Calculated properties

AbC AcB-stacked antiparallel heterobilayer of PtSe₂ on HfSe₂, site order bottom to top, uppercase = anion, coherently strained layers
functional: r2SCAN+rVV10
remark: not checked against measurements
VBM at Γ relative to the vacuum level above: -5.850 eV
VBM weight on layer 1 from the bottom: 94 %
VBM weight on layer 2 from the bottom: 6 %
energy of the conduction band bottom at M with the top-side vacuum level set to zero: -5.044 eV
wavefunction weight on layer 1 from the bottom at the conduction band edge E_c: 99 %
wavefunction weight on layer 2 from the bottom at the conduction band edge E_c: 1 %